Computed values

| Formula | System | Functional | Remark | Result |
|---|---|---|---|---|
| aqueous [VO(C₂H₃O₂)(OH)₂(H₂O)] complex | distorted octahedral, singlet, ligand bound by 2 carboxyl O; ligand, in any protonation state: acetate | ωB97M-V/SMD//B3LYP-D4 with no outer waters | - | Wiberg bond index (WBI) for V–O(carboxyl) 0.34; Wiberg bond order between V and the oxo ligand 2.13; WBI(V–OH) 0.94; Wiberg bond index for V–O(aqua) 0.13 |
| rutile TiO2 | (101) film strained 50% of the way to the lattice of RhO2, space group P21/c | DFT-PBEsol | not checked against measurements | strain energy E_strain relative to the zero-stress cell 4.5 meV per formula unit; average in-plane stress (tensile positive) -2.8 GPa; in-plane strain imposed via the basal lattice parameter (positive = tensile) -1.37 %; in-plane strain ε∥ applied via c (> 0 for tension) 2.39 % |
| gas-phase dissociative ionization e⁻ + ZnEt(NEt2) → ZnEt + NEt2⁺ (rearranged) + 2 e⁻ | - | B2GP-PLYP-D3(BJ)//ωB97X-D3(BJ) | not checked against measurements | thermochemical reaction threshold ΔE(0 K) 8.10 eV |
| subsurface interstitial P under the Al-terminated RuAl(100) surface | 1.4 P atoms/nm², most stable site 2.15 to 4.3 Å deep | RPBE on rescaled rev-vdW-DF2 geometries | the same calculation in rev-vdW-DF2 missed its lab check on pure metals; metastable, as a structure with a displaced host atom lies over 1 eV lower | E_abs = E(host + P) − E(host) − [E(PH₃, gas) − 3/2 E(H₂, gas)] 2.89 eV; energy relative to adsorbed P 3.94 eV |
| aqueous acid–base equilibrium [GaF₃(H₂O)₃] ⇌ H⁺ + [GaF₃(OH)(H₂O)₂]⁻ | - | PBE0-D3(BJ)/SMD//B3LYP-D4 with no outer waters and a literature proton hydration energy | the same calculation in ωB97M-V/SMD missed its lab check; the method's mean absolute error on like measurements is 4.1 log units | negative base-10 logarithm of the acid dissociation constant at 25 °C 8.7 |
| clean Si(001)-2×1 | band of the wag of SiH2 bonded to Si (mixed with the wag of H bonded to two Si; one mode per cell) at the reacting site after the step Si2H6(g) → Si2H5* + H* (at the two atoms of one dimer (bare Si and bare Ge)), 2.4 nm² cell | DFT-PBEsol | not checked against measurements; the product may have lower forms | absolute IR intensity A per cell (E-field perpendicular to the surface) 22 km/mol |
| gas-phase elimination of atomic fluorine from CF₂CFCF₂⁺ yielding CF₂CFCF⁺ | parent molecule: pentafluoroallyl radical | ωB97M-V//ωB97X-D3(BJ) | not checked against measurements | dissociation energy at 0 K 5.66 eV |
| brookite TiO2 with 2 Al for Ti and 1 O vacancy in 8 formula units | lowest arrangement found, stress-free, space group P1 | r²SCAN+rVV10 | not checked against measurements; a lower form of the brookite cell exists; the brookite cell's phonons weren't tested | shortest lattice parameter 5.082 angstrom; median cell edge length 5.430 angstrom; max(a, b, c) 9.131 angstrom; cell volume per formula unit 31.48 Å^3; max. displacement from ideal site 0.38 angstrom |
| oxidative addition reaction Rh(Me-amd)(CO)(g) + NH₃(g) → RhH(Me-amd)(NH₂)(CO)(g) | Me-amd: N,N'-dimethylacetamidinate | ωB97X-D3(BJ) | a species has a lower, rearranged form | d(N–H) of the broken bond in the product 2.81 angstrom; MBO of the broken N–H bond in the product 0.03; new Rh–N bond length in the product 1.95 angstrom; Mayer bond order of the new Rh-N bond in the product 0.99; new Rh–H bond length in the product 1.50 angstrom; Mayer bond order of the new Rh-H bond in the product 0.94 |
| alpha-AlF₃ | tantalum interstitial (Taᵢ) | DFT-r2SCAN | - | Bader charge on Ta for defect charge state q = -2 -0.28 e |
| H at the 52.2° Σ75 (3 -4 0)/(2 -11 10) asymmetric GB in bcc Mo | lowest-energy configuration found, 2.69 solute atoms/nm² | LAK + Landauer transport | the same calculation in r2SCAN missed its lab check on pure metals' clean boundaries | additional specific resistance due to the solute 0.024 fΩ m²; ASR (area-specific resistance) 1.02 fΩ m²; average reflection probability R for electrons incident from the (3 -4 0) grain 54.1 %; average reflection probability R for electrons incident from the (2 -11 10) grain 53.4 %; area-normalised Landauer conductance, G/A 0.5257 ×10¹⁵ S/m² |
| amorphous HfO2 with 6.7 OH per nm² | reaction O-H* + HfCp(NMe2)3 → O-Hf(C5H5)(NMe2)2* + HNMe2 (HfCp(NMe2)3 = (cyclopentadienyl)tris(dimethylamido)hafnium) at a full inhibitor layer of acetylacetone (enol) (bound by Hacac + OH* → C5H7O2* + H2O; 3.3 per nm²), 1.19 nm² cell, gas at 10 Pa | transition-state theory on r²SCAN+rVV10 | not checked against measurements; a higher saddle may lie on the way; a surface atom is drawn up, over an unknown barrier; an unconfirmed saddle; one patch of a glass that a learned potential made; with estimated vibrations | log10(r_net / s⁻¹) per site at 150 °C, competing reactions neglected -27.4; log10(r_net / s⁻¹) per site at 250 °C, competing reactions neglected -23.5; log10(r_net / s⁻¹) per site at 350 °C, competing reactions neglected -20.9 |